First-principles data

At the PBEsol level, Si: silicon with 2 B added and 3 Si removed, structure 6b781f shows an energy relative to the starting structure of 0.20 eV.